When GeSb2Se2Te2 [R-3m, rhombohedral] is calculated with LDA (remark: doubtful), the density of states within about 0.2 eV of the Fermi level is 0.104 states/eV per atom. When a (111)-oriented surface of wolfram (W) [Im-3m, cubic] (thickness t = 4.6 Å) is calculated with PBE (remark: doubtful), the density of states within about 0.2 eV of the Fermi level is 0.583 states/eV per atom. When TaWMo [Fmm2, orthorhombic] is calculated with LDA, the density of states within about 0.2 eV of the Fermi level is 0.471 states/eV per atom and the mean Fermi velocity is 7.946 10⁵ m/s. We ran rev-vdW-DF2 on HfSnSe2Te2 [Pm, monoclinic] and found that its density of states within about 0.2 eV of the Fermi level is 0.282 states/eV per atom.